First-principles data

Q: What does Boltzmann transport at a constant relaxation time (r2SCAN's bands fitted to HSE06's, with spin-orbit coupling) give for Ca2FePdH6 [P-3m1, No. 164]?
A: The hole transport effective mass at 600 K and a carrier density of 10²¹ cm⁻³ is 5.54 m₀, the CRTA Seebeck coefficient α at a p-type doping level of 10²¹ cm⁻³ and 600 K is 208 μV/K, the ratio of the maximum n-type power factor along the best axis to the worst-axis power factor at the same carrier concentration and 600 K is 1.3, the thermoelectric power factor (PF) anisotropy ratio, best/worst axis, with hole doping optimised for the best axis (T = 600 K) is 1.6, the Nv*K* (n-type, n = 10²¹ cm⁻³, T = 600 K) is 2.6 and the Fermi surface complexity factor at a hole concentration of 10²¹ cm⁻³ and 600 K is 0.9.